DFT results

Crystal	Method	Remark	Result
Se-Ge-Te glass (25 at.% Ge and 12 at.% Te, balance Se)	r2SCAN+rVV10	a learned potential made the glass	mean Born charge (Ge) 2.42 e; mean Born charge (Se) -1.03 e; mean Born charge (Te) 0.35 e
silicon lanthanum oxide glass (La/(Si+La) = 0.34)	r2SCAN+rVV10	a learned potential made the glass	mean Born charge (La) 3.97 e; mean Born charge (O) -1.91 e; mean Born charge (Si) 3.26 e
zirconium magnesium oxide glass (Mg/(Zr+Mg) = 0.4)	r2SCAN+rVV10	a learned potential made the glass	mean Born charge (Mg) 2.14 e; mean Born charge (O) -2.40 e; mean Born charge (Zr) 4.99 e
amorphous Ge36As18Te46	r2SCAN+rVV10	a learned potential made the glass	mean Born charge (As) -0.03 e; mean Born charge (Ge) 1.93 e; mean Born charge (Te) -1.51 e
IZO glass (In:Zn = 87:13)	r2SCAN+rVV10	a learned potential made the glass	mean Born charge (In) 3.24 e; mean Born charge (O) -2.17 e; mean Born charge (Zn) 2.16 e